La2ScAlO6 (space group #14), substitutional silicon impurity at the aluminum site; r2SCAN with HSE06 band edges (remark: further charges may be stable); full width at half maximum of the emission band at 300 K for hole capture at charge 0 0.59 eV
beta-Ca2SiO4 (space group #14), substitutional lithium impurity at the calcium site, on the 4e position, fractional coordinates 0.3, 0.66, 0.57; r2SCAN with HSE06 band edges (remark: further charges may be stable); emission linewidth at 300 K for electron capture by the 0 charge state 0.86 eV
La2W2O9 (space group #2), lanthanum self-interstitial; r2SCAN with HSE06 band edges; full width at half maximum of the emission band at 300 K for hole capture at charge +2 0.54 eV
smirnite (Bi2O2(TeO3)), vacancy on the tellurium sublattice; r2SCAN+rVV10 with HSE06 band edges (remark: further charges may be stable); full width at half maximum of the emission band at 300 K for hole capture at charge -2 0.55 eV